Calculated properties

According to r2SCAN+rVV10 with HSE06 band edges, the F-43m ScNiSb(110)/Fd-3m C(110) heterojunction has an Ev(film) - Ev(substrate) of 0.830 eV and an Ec(film) - Ec(substrate) of -4.11 eV.
According to r2SCAN+rVV10 with HSE06 band edges, Fddd Sc2Te3(001) with a Fm-3m Al(110) overlayer (remark: this method failed a lab check: a barrier's change between two metals on one substrate) has a Schottky barrier to the conduction band of 0.168 eV and a Schottky barrier to the valence band of 0.161 eV.
According to r2SCAN, PdW on top of a-ZrO2 (remark: a learned potential made the glass; this method failed a lab check: effective work function on HfO₂) has an effective metal work function of 4.26 eV.
According to r2SCAN+rVV10, a P63/mmc V2AlC(0001)/Pm-3m LaZn(110) junction has an interface separation energy of 3.13 J/m2, a shortest nearest-neighbour distance across the interface of 2.54 Å and a Φ(film) − Φ(substrate) of 1.64 eV.
According to r2SCAN+rVV10 with HSE06 band edges, P-4m2 AlGaAs2(100) [zincblende (110)] with a Fm-3m Ag(110) overlayer (remark: this method failed a lab check: a barrier's change between two metals on one substrate) has a Schottky barrier to the conduction band of 1.03 eV and a Schottky barrier to the valence band of 0.718 eV.
According to r2SCAN+rVV10, Cu6InGe (space group P-6m2) has a rigidity modulus of 49 GPa and a Young's modulus E of 133 GPa.
At the r2SCAN+rVV10 with HSE06 band edges level, Fm-3m NdSe(100) on R-3m RbLuSe2(0001) (remark: this method failed a lab check: a barrier's change between two metals on one substrate; 4f levels left out) shows a Schottky barrier to the conduction band of 2.59 eV and a Schottky barrier to the valence band of 0.0636 eV.
At the r2SCAN level, W3Co on amorphous SiO2 (remark: a learned potential made the glass) shows an effective metal work function of 4.18 eV, a separated-electrode WF of 4.32 eV and an unrelaxed W_sep of 1.66 J/m2.
At the r2SCAN+rVV10 level, Fm-3m ZrC(100) on I-42m V3S(110) shows an interface separation energy of 2.62 J/m2, a shortest nearest-neighbour distance across the interface of 1.96 Å and a Φ(film) − Φ(substrate) of 0.586 eV.
According to r2SCAN+rVV10 with HSE06 band edges, the Fm-3m K2SnCl6(110)/F-43m GaAs(110) heterojunction has an Ev(film) - Ev(substrate) of -3.09 eV and an Ec(film) - Ec(substrate) of -0.699 eV.
According to r2SCAN, ZrN on top of AlSb(001) has an interfacial energy of 1.26 J/m2.
According to r2SCAN+rVV10, Fm-3m Ca(111) on Fm-3m HfO2(111) has a shortest nearest-neighbour distance across the interface of 2.29 Å and an interface dipole barrier of -0.208 eV.
At the r2SCAN+rVV10 level, Pm-3m Cu3Au(110) on Fm-3m CeO2(110) (remark: this method failed a lab check: work of separation) shows an interface separation energy of 2.06 J/m2.
At the r2SCAN+rVV10 with HSE06 band edges level, Pnma Sb2Se3(100) with a P63/mmc Mg(0001) overlayer (remark: this method failed a lab check: a barrier's change between two metals on one substrate) shows a Schottky barrier to the conduction band of 0.309 eV and a Schottky barrier to the valence band of 1.03 eV.
At the r2SCAN+rVV10 with HSE06 band edges level, the Fm-3m NaBr(110)/Pm-3m KMnF3(110) heterojunction, lattice match 2 shows an Ev(film) - Ev(substrate) of -1.61 eV and an Ec(film) - Ec(substrate) of -1.35 eV.
According to r2SCAN with HSE06 band edges, Mn5Si3 on top of Si(111) has a Schottky barrier to the conduction band of 0.606 eV and a Schottky barrier to the valence band of 0.513 eV.